First-principles data

With SevenNet-0 (machine-learned potential), we obtain for P substituting for C in Ti2GaC MAX phase (P63/mmc) (1 in 8) a substitution energy E_sub of 0.9 eV.
Calculations on Zr₆PdSe₂ (P6̄2m, no. 189) with PBEsol (remark: without LO-TO splitting) yield a highest optical phonon frequency at Γ of 233 cm⁻¹.
With SevenNet-0 (machine-learned potential), we obtain for BaGa(100) (I4/mmm, no. 139) (14.6 Å slab) a surface energy γ of 0.3 J/m².
With LDA, we obtain for an arsenic-for-germanium substitution (AsGe) (site 2 of 2) in SnGe₂Si₅ (Pmm2, no. 25) (1-in-8 replacement) a calculated HOMO-LUMO energy gap ΔEHL of 0.000 eV.